Calculated properties

CsCl-type LiAg in Pm-3m
functional: DFT-r2SCAN
Re(ε) at 633 nm: -21
imaginary permittivity ε″ at 633 nm: 5.1

NiPd5Se8 in F-43m
functional: DFT-r2SCAN
V/N: 20 Å³/atom

BaSnTe2F in P4/nmm
functional: r2SCAN+rVV10
dip position in the reflection spectrum: 600 nm
dip reflectance: 35 %

ScZr4N5 in I4/m
functional: DFT-r2SCAN
elastic constant C16: 30.5 GPa

AuNb₂Ta in Cmmm
functional: DFT-r2SCAN
elastic constant C11: 236 GPa
elastic constant C12: 163 GPa
elastic constant C13: 152 GPa
elastic constant C22: 259 GPa
elastic constant C23: 126 GPa
elastic constant C33: 303 GPa

AgF₆RbRu in P312
functional: DFT-r2SCAN
basal-plane hole effective mass: 15 m_e
c-axis hole effective mass: 42 m_e

InMgZn₄ in F4̄3m
functional: DFT-r2SCAN
imaginary part of the dielectric constant due to interband transitions at 3 eV: 5.8
imaginary part of the dielectric constant due to interband transitions at 5 eV: 1.1

Br₅GaLi₄ in P3m1
functional: r2SCAN+rVV10
average electron effective mass: 1.50 m_e

CaNiPd in Imma
functional: DFT-r2SCAN
magnetization M: 0.1 μ_B/atom

Na₂PuSe₄Ti in P2/m
functional: DFT-r2SCAN
bare plasma frequency ω_pl: 0.37 eV
root-mean-square Fermi velocity: 1.02 ×10⁵ m/s
resistivity–mean free path product (ρλ): 410 ×10⁻¹⁶ Ω m²
lowest Drude plasma frequency: 0.10 eV
ω_p,max: 0.47 eV
figure of merit ρλ along the optimal transport axis: 272 ×10⁻¹⁶ Ω m²

AgCrS₄Tl₂ in C2/c
functional: r2SCAN+rVV10
theoretical VBM-to-CBM gap of the insulating spin channel: 1.75 eV

As₂La₃N₃Ni₂ in I4/mmm
functional: DFT-r2SCAN
K_0: 137 GPa